Simulation summary

gas-phase electron-impact dissociative ionization Fe(O2CH) + e⁻ → Fe⁺ + O2CH + 2e⁻ by ωB97M-V//ωB97X-D3(BJ) (remark: not checked against measurements; a ground state's spin is unsure) => Eth (thermochemical, 0 K) 11.67 eV
gas-phase DI channel e⁻ + PH2F → 2e⁻ + PH2⁺ + F by B2GP-PLYP-D3(BJ)//ωB97X-D3(BJ) (remark: not checked against measurements) => Eth (thermochemical, 0 K) 14.46 eV
the gas-phase dissociative ionization e⁻ + Cu(NH2) → Cu⁺ + NH2 + 2 e⁻ by PBE0-D3(BJ)//ωB97X-D3(BJ) (remark: not checked against measurements) => Eth (thermochemical, 0 K) 10.38 eV
the gas-phase ion-pair formation e⁻ + GeH3(iPr) → GeH3⁻ + iPr⁺ + e⁻ by PBE0-D3(BJ)//ωB97X-D3(BJ) (remark: not checked against measurements) => Eth (thermochemical, 0 K) 8.69 eV
Mg⁺ production in the gas phase through e⁻ + MgO → Mg⁺ + O + 2e⁻ by ωB97M-V//ωB97X-D3(BJ) (remark: not checked against measurements; spin-contaminated) => Eth (thermochemical, 0 K) 9.79 eV
gas-phase dissociative electron attachment e⁻ + Ru(PhEt)(cod) → Ru(cod)⁻ + PhEt, PhEt: ethylbenzene, cod: 1,5-cyclooctadiene by r2SCAN-D4//ωB97X-D3(BJ) (remark: not checked against measurements) => Eth (thermochemical, 0 K) 2.36 eV
ion-pair production in the gas phase (e + WSF3 → WSF2⁺ + F⁻ + e) by r2SCAN-D4//ωB97X-D3(BJ) (remark: not checked against measurements) => Eth (thermochemical, 0 K) 10.46 eV
gas-phase dissociative electron attachment e⁻ + Ru(CO)(CNMe) → Ru(CNMe)⁻ + CO, CNMe: methyl isocyanide by PBE0-D3(BJ)//ωB97X-D3(BJ) (remark: not checked against measurements; a ground state's spin is unsure) => Eth (thermochemical, 0 K) 1.26 eV
gas-phase negative ion formation via e⁻ + RhI(CO)2 → Rh(CO)2 + I⁻ by r2SCAN-D4//ωB97X-D3(BJ) (remark: not checked against measurements) => Eth (thermochemical, 0 K) -0.25 eV
ion-pair production in the gas phase (e + GaHF → GaH⁺ + F⁻ + e) by CCSD(T)//ωB97X-D3(BJ) (remark: not checked against measurements) => Eth (thermochemical, 0 K) 9.15 eV
gas-phase negative ion formation via e⁻ + NiOCl → NiO + Cl⁻ by CCSD(T)//ωB97X-D3(BJ) (remark: not checked against measurements; some of this molecule's thresholds have a large triples correction) => Eth (thermochemical, 0 K) 0.02 eV
the gas-phase ion-pair formation e⁻ + Al(NMe2)3 → Al(NMe2)2⁺ + NMe2⁻ + e⁻ by r2SCAN-D4//ωB97X-D3(BJ) (remark: not checked against measurements) => Eth (thermochemical, 0 K) 9.66 eV
the gas-phase dissociative electron attachment e⁻ + CuF(NH2) → Cu(NH2) + F⁻ by CCSD(T)//ωB97X-D3(BJ) (remark: not checked against measurements) => Eth (thermochemical, 0 K) 0.82 eV
the gas-phase dissociative ionization e⁻ + GaClBr2 → GaBr2⁺ + Cl + 2 e⁻ by ωB97M-V//ωB97X-D3(BJ) (remark: not checked against measurements) => Eth (thermochemical, 0 K) 11.86 eV
gas-phase dissociative ionization e⁻ + GeH3(iBu) → GeH3 + iBu⁺ (rearranged) + 2 e⁻ by PBE0-D3(BJ)//ωB97X-D3(BJ) (remark: not checked against measurements) => Eth (thermochemical, 0 K) 9.54 eV
gas-phase negative ion formation via e⁻ + CHBrI → CHI + Br⁻ by r2SCAN-D4//ωB97X-D3(BJ) (remark: not checked against measurements; a ground state's spin is unsure) => Eth (thermochemical, 0 K) 0.03 eV